We ran DFT-PBEsol on copper gallium sulfide (CuGaS2) in #156 and found that its ΔEf is -0.52 eV/atom. When Cd3Mg3STe5 in #157 is calculated with HSE06@PBE, the calculated Eg is 1.99 eV. We ran DFT-r2SCAN on the (110) surface of Ru-Co-Sn compound Ru2CoSn in #225 (6.5 Å thick layer) (remark: doubtful: it includes the strain energy of another functional's geometry) and found that its specific surface energy is 1.72 J/m^2. When the Al-Cu compound AlCu in #166 is calculated with DFT (LDA), the near-Fermi-level density of states (DOS, window half-width ≈ 0.4 eV) is 0.322 states/eV per atom. When the (100) surface of copper antimony disulfide (CuSbS2) in #31 (5.8 Å thick layer) is calculated with DFT-PBEsol, the mean nearest-neighbour distance is 2.365 Å, the geometric slab thickness excluding atomic radii is 4.788 Å and the smallest interatomic separation is 2.185 Å. When ordered Sn0.25Ge0.75 in #115 is calculated with PET-MAD-S 1.6 (machine-learned potential), the atomic volume is 26.0 Å³/atom. We ran r2SCAN+SOC on the (010) surface of VW2Si6 in C2/m (6.7 Å film) and found that its vacuum work function is 4.27 eV. We ran DFT (LDA) on a 2D form of ordered MoS1.5Se0.5 in #8 (thickness of 4 layers) (remark: doubtful) and found that its electron affinity is 5.60 eV. When GeO16PbSi4Sn2 in #8 is calculated with MACE-MPA-0 (machine-learned potential), the aggregate shear-wave velocity VS is 4.286 km s⁻¹ and the θD from the mean sound velocity is 655.4 K. When tellurite (tellurium dioxide) is calculated with SevenNet-0+D3(BJ) (machine-learned potential), the ΔEf is -1.13 eV/atom. In experiments on it, the formation enthalpy is -77.1 kcal/mol (tellurite). When Zn substituting for Bi in a sheet of BiSbSe3 (1 in 7) is calculated with DFT-PBEsol (remark: doubtful), the vacuum work function is 5.51 eV. We ran rev-vdW-DF2 on a neutral O interstitial in MoSeTe3W in #156 (periodic cell with 24 atoms) and found that its maximum atomic displacement in the host lattice is 0.112 Å. We ran Tersoff (force field) on CSi3 in #160 and found that its atomic volume is 14.4 Å³/atom. We ran DFT-PBEsol on the (11-20) surface of nickel trialuminide (NiAl3) in #166 (8.4 Å thick layer) and found that its vacuum work function is 4.22 eV. We ran MACE-MPA-0 (machine-learned potential) on a neutral vacancy on the Ge sublattice in ordered Ge0.5Sn0.5O2 in #65 (vs. pure elements, 24 atoms/cell) and found that its formation energy is 10.97 eV. When Zn3STe2 in P3m1 is calculated with MACE-MPA-0 (machine-learned potential), the atomic volume is 26.6 Å³/atom.